- BAs (space group F-43m) doped with Si to 2.3×10²¹ cm⁻³ (6.25% substitution of B), periodic charge-neutral doping, pristine r2SCAN lattice constants, SOC not included: r²SCAN (remark: not checked against measurements) Fermi level above the conduction band edge (undoped host with as many electrons in jellium) 0.442 eV